Simulation summary

monoclinic Cd4HgO5 (space group No. 12); r2SCAN; ρλ figure of merit along the worst transport axis 292 ×10⁻¹⁶ Ω m²
trigonal CaNi2P2Pa (space group No. 164); r2SCAN; ρλ figure of merit along the worst transport axis 86.4 ×10⁻¹⁶ Ω m²
monoclinic N6NpSc5 (space group No. 12); r2SCAN; ρλ figure of merit along the worst transport axis 36.7 ×10⁻¹⁶ Ω m²
rhombohedral Ge3PSc8Se4 (space group No. 166); r2SCAN; ρλ figure of merit along the worst transport axis 37.5 ×10⁻¹⁶ Ω m²
tetragonal GeLaPPd (space group No. 129); r2SCAN; ρλ figure of merit along the worst transport axis 57.1 ×10⁻¹⁶ Ω m²
hexagonal AlDyNi (space group No. 189); r2SCAN; ρλ figure of merit along the worst transport axis 21.1 ×10⁻¹⁶ Ω m²
orthorhombic Hf3MgN (space group No. 63); r2SCAN; ρλ figure of merit along the worst transport axis 54.2 ×10⁻¹⁶ Ω m²
hexagonal CuP4Ru6 (space group No. 187); r2SCAN; ρλ figure of merit along the worst transport axis 37.5 ×10⁻¹⁶ Ω m²